Calculated properties

## Cl/Si0.5Ge0.5(100)-(2×1) (two Cl per dimer, one on each atom), reaction Cl* + PH2(tBu) → PH(tBu)* + HCl (PH2(tBu) = (tert-butyl)phosphine), 1.22 nm² supercell
r2SCAN+rVV10 results
remark: one random arrangement of the alloy
length of the new P-Ge bond in the product: 2.35 Å